Computed values

formula	space group	system	method	theoretical band gap [eV]
Rb2TiBrCl5	I4mm, No. 107	uniaxially strained by +2.25% along [110]	AM05	1.80